{"formula": "O interstitial in amorphous In-Ga-Zn-O (In:Ga:Zn = 2:3:1)", "case": "at a site where it rests at charge 0 as a peroxide ion, with O bonded to Ga at 2.11 Å, In at 2.20 Å, In at 2.54 Å, and O bonded to Ga at 2.16 Å, In at 2.17 Å, In at 2.48 Å", "xc": "HSE06", "remark": "a learned potential made the glass; not checked against measurements, and a related check on crystals missed; one site in one model; includes a lasting rearrangement of the glass", "transition level above valence band (0/-2) [eV]": 1.60}
{"formula": "β-N4Si3", "case": "substitutional osmium on the silicon site (OsSi), net spin moment: 2 μB for charge -4, 1 μB for charge -5, metastable defect configuration for charge -5", "xc": "HISS", "remark": "one charge is never the lowest (negative U); the spin is unsure; an unsure charge correction; this method missed its lab check", "transition level above valence band (-4/-5) [eV]": 5.90, "transition level below conduction band (-4/-5) [eV]": 0.73}
{"formula": "substitutional Cr on the Mo site with an adjacent H adatom in freestanding single-layer 2H-MoS2", "xc": "dielectric-dependent range-separated hybrid r2SCAN", "remark": "such values missed their lab check", "transition level above valence band (+1/0) [eV]": 0.72, "transition level below conduction band (+1/0) [eV]": 2.03, "transition level relative to the vacuum level (+1/0) [eV]": -5.94, "transition level above valence band (0/-1) [eV]": 2.13, "transition level below conduction band (0/-1) [eV]": 0.63, "transition level relative to the vacuum level (0/-1) [eV]": -4.53}
{"formula": "GaInO4Zn", "sg": "No. 10", "case": "fluorine interstitial (F(i)), ordered cation arrangement, net magnetization 2 μB (q = +1), 1 μB (q = 0), local-minimum rather than ground-state structure for q = 0", "xc": "HSE06", "remark": "the same atoms are lower as another defect", "transition level above valence band (+1/0) [eV]": 0.47, "transition level below conduction band (+1/0) [eV]": 2.55}
{"formula": "ordered Hf0.5Zr0.5O2", "sg": "No. 4", "case": "substitutional arsenic on the hafnium site (AsHf), ordered alloy", "xc": "G0W0@r2SCAN + r2SCAN relaxation energies", "remark": "the host's gap may be too narrow; not converged with the cell's size; not checked against measurements", "transition level above valence band (+1/-1) [eV]": 2.56}
{"formula": "m-O2Zr", "case": "substitutional tellurium on the oxygen site (TeO), O site, CN = 3 (Zr), d_avg = 2.09 Å, M = 0 μB (q = +2), 1 μB (q = +1), metastable at q = +1", "xc": "HISS", "remark": "it has rearranged away from the named sites; one charge is never the lowest (negative U); this method missed its lab check", "transition level above valence band (+2/+1) [eV]": 3.94, "transition level below conduction band (+2/+1) [eV]": 2.20}
{"formula": "monoclinic HfO2", "sg": "P21/c", "case": "Sc on Hf's site, net spin 2 μB at charge +1 and 1 μB at charge 0", "xc": "DD-r2SCAN", "remark": "the same atoms are lower as another defect; the host itself traps this carrier about as well", "transition level above valence band (+1/0) [eV]": 0.76, "transition level below conduction band (+1/0) [eV]": 5.82}
{"formula": "2H-S2W", "case": "substitutional magnesium on the tungsten site (MgW)", "xc": "DD-RSH-CAM", "transition level above valence band (0/-1) [eV]": 0.31, "transition level below conduction band (0/-1) [eV]": 1.31, "transition level above valence band (-1/-2) [eV]": 0.96, "transition level below conduction band (-1/-2) [eV]": 0.66}
{"formula": "bixbyite In2O3", "sg": "No. 206", "case": "copper interstitial (Cu(i))", "xc": "DD-RSH-CAM + a hydrogenic model with r2SCAN's band mass", "remark": "a lower state may be missing; less sure for a partly filled d or f shell; the host's gap may be too wide; this method missed its lab check", "transition level above valence band (+1/0) [eV]": 3.65, "transition level below conduction band (+1/0) [eV]": 0.03}
{"formula": "anatase TiO2", "sg": "I41/amd", "case": "Cr on Ti's site", "xc": "r2SCAN with HSE06 band edges", "remark": "less sure for a partly filled d or f shell; the host's gap is unsure; this method missed its lab check", "transition level above valence band (+2/+1) [eV]": 1.15, "transition level below conduction band (+2/+1) [eV]": 2.48, "transition level above valence band (+1/0) [eV]": 1.57, "transition level below conduction band (+1/0) [eV]": 2.06, "transition level above valence band (0/-1) [eV]": 2.10, "transition level below conduction band (0/-1) [eV]": 1.53}
{"formula": "GaN", "case": "substitutional osmium on the gallium site (OsGa), total spin moment of 2 μB in the +3 charge state and 1 μB in the +2 charge state", "xc": "r2SCAN", "remark": "this method missed its lab check", "transition level above valence band (+3/+2) [eV]": 0.06, "transition level below conduction band (+3/+2) [eV]": 2.30}
{"formula": "Ni adatom on free-standing monolayer InSe", "xc": "r2SCAN+rVV10", "remark": "the same atoms are lower as another defect; such values missed their lab check", "transition level above valence band (+1/0) [eV]": 1.51, "transition level below conduction band (+1/0) [eV]": 0.56, "transition level relative to the vacuum level (+1/0) [eV]": -4.75, "transition level above valence band (0/-1) [eV]": 1.57, "transition level below conduction band (0/-1) [eV]": 0.50, "transition level relative to the vacuum level (0/-1) [eV]": -4.70}
{"formula": "wurtzite CdS", "case": "substitutional tungsten on the cadmium site (WCd)", "xc": "HSE06", "remark": "spin-orbit coupling matters here, and is left out; less sure for a partly filled d or f shell", "transition level above valence band (+2/+1) [eV]": 1.78, "transition level below conduction band (+2/+1) [eV]": 0.45}
{"formula": "4H-CSi", "sg": "No. 186", "case": "pair made of substitutional oxygen on the carbon site and the oxygen interstitial (O(C)–O(i)), ground-state structure at each charge state q", "xc": "r2SCAN", "remark": "its two charges lie on unlike sites or axes; one charge would lose its carrier to a band; not checked against measurements", "transition level above valence band (+2/0) [eV]": -0.03, "pressure coefficient of the transition level's height above the valence band (+2/0) [meV/GPa]": 3, "pressure coefficient of the transition level's depth below the conduction band (+2/0) [meV/GPa]": -1}
{"formula": "h-BN", "case": "substitutional calcium on the boron site (CaB)", "xc": "G0W0@r2SCAN + r2SCAN+rVV10 relaxation energies", "remark": "the host's gap may be too narrow; not converged with the cell's size; not checked against measurements", "transition level above valence band (0/-1) [eV]": 2.75}
{"formula": "α-Ga2O3", "sg": "R-3c", "case": "interstitial Cl", "xc": "HSE06", "remark": "a lower state may be missing; an unsure finite-size correction; the host's gap may be too narrow; this method missed its lab check", "transition level above valence band (+5/+3) [eV]": 1.33, "transition level below conduction band (+5/+3) [eV]": 3.30}
{"formula": "hexagonal La2O3", "case": "substitutional manganese on the lanthanum site (MnLa), ground-state structure at each charge state q", "xc": "DD-r2SCAN", "remark": "not checked against measurements", "transition level above valence band (+2/0) [eV]": 1.70, "pressure coefficient of the transition level's height above the valence band (+2/0) [meV/GPa]": -28, "pressure coefficient of the transition level's depth below the conduction band (+2/0) [meV/GPa]": 31}
{"formula": "a vacancy of Se beside a vacancy of Se in the same plane in free-standing monolayer SnSe (puckered)", "xc": "r2SCAN+rVV10 with spin–orbit coupling", "remark": "such values missed their lab check", "transition level above valence band (+1/0) [eV]": 0.33, "transition level below conduction band (+1/0) [eV]": 0.97, "transition level relative to the vacuum level (+1/0) [eV]": -4.31}
{"formula": "cubic diamond (C)", "case": "pair made of a native carbon interstitial and the hydrogen interstitial (C(i)–H(i)), ground-state structure at each charge state q", "xc": "DD-r2SCAN", "transition level above valence band (0/-1) [eV]": 4.48, "pressure coefficient of the transition level's height above the valence band (0/-1) [meV/GPa]": 2, "pressure coefficient of the transition level's depth below the conduction band (0/-1) [meV/GPa]": 4}
{"formula": "2H-MoSe2", "sg": "P63/mmc", "case": "Sb on Mo's site", "xc": "HSE06", "remark": "a charge may not be stable; this method missed its lab check", "transition level above valence band (-1/-2) [eV]": 1.40, "transition level below conduction band (-1/-2) [eV]": 0.01}
{"formula": "MgO", "case": "palladium interstitial (Pd(i))", "xc": "G0W0@r2SCAN + r2SCAN relaxation energies", "remark": "a lower state may be missing; less sure for a partly filled d or f shell; an unsure finite-size correction; the host's gap may be too narrow; not converged with the cell's size; not checked against measurements", "transition level above valence band (+3/+2) [eV]": 0.69}
{"formula": "4% biaxially tensile-strained free-standing ML 2H-WSe2 containing one Cl_Se defect", "xc": "dielectric-dependent range-separated hybrid r2SCAN", "remark": "a shallow level, mostly set by the cell's size; depends on the cell's size; such values missed their lab check", "transition level above valence band (+1/0) [eV]": 1.24, "transition level below conduction band (+1/0) [eV]": 0.71, "transition level relative to the vacuum level (+1/0) [eV]": -4.60}
{"formula": "alpha-BeO", "case": "substitutional nitrogen on the oxygen site (NO)", "xc": "r2SCAN with HSE06 band edges", "remark": "an unsure finite-size correction; the carriers may be the host's own; a charge may not be stable; the host's gap may be too narrow; this method missed its lab check", "transition level above valence band (+3/+2) [eV]": 0.49, "transition level below conduction band (+3/+2) [eV]": 9.08}
{"formula": "wurtzite CdSe", "case": "substitutional cobalt on the cadmium site (CoCd)", "xc": "r2SCAN+rVV10 with HSE06 band edges", "remark": "spin-orbit coupling matters here, and is left out; less sure for a partly filled d or f shell; a charge may not be stable; this method missed its lab check", "transition level above valence band (+1/0) [eV]": 0.03, "transition level below conduction band (+1/0) [eV]": 1.56, "experiment": "CdSe (P63mc): defect level above the valence band 0.15 eV (for Co, single donor (0/+))"}